Y-Mg-Al compound Y₃Mg₄Al₂ [#12]; r²SCAN; DOS within ~0.2 eV of E_F 0.603 states/eV per atom
La-Ag-Ga compound LaAgGa [#194]; HSE; DOS within ~0.2 eV of E_F 0.781 states/eV per atom
Cu₂SrGeSb₂ [#164], in the SrCu₂SnSb₂ lattice; HSE; DOS within ~0.2 eV of E_F 0.068 states/eV per atom; polycrystalline shear modulus in the Voigt-Reuss-Hill approximation 19.60 GPa; Young's modulus (Voigt–Reuss–Hill average) 50.69 GPa; C11 89.84 GPa; C12 40.25 GPa; C13 26.47 GPa
platinum copper phosphide Pt₅CuP [#123], (001) in-plane biaxial strain of -1.5%; r2SCAN-L; DOS within ~0.2 eV of E_F 0.689 states/eV per atom
iron nickel boride FeNiB₂ [#74]; GGA-PBEsol; DOS within ~0.2 eV of E_F 0.430 states/eV per atom; spin polarization ratio near the Fermi energy -38.05 %; max. atomic spin moment m_s 0.806 μ_B
C15 Co₂Ta [#227]; vdW-DF-cx; DOS within ~0.2 eV of E_F 1.639 states/eV per atom; max. atomic spin moment m_s 0.004 μ_B
As₂Se₅ [#12]; rev-vdW-DF2; DOS within ~0.2 eV of E_F 0.066 states/eV per atom
Y-Co-Li compound Y₅CoLi₄ [#123]; HSE; DOS within ~0.2 eV of E_F 0.700 states/eV per atom; spin polarization ratio near the Fermi energy -2.43 %; max. atomic spin moment m_s 1.758 μ_B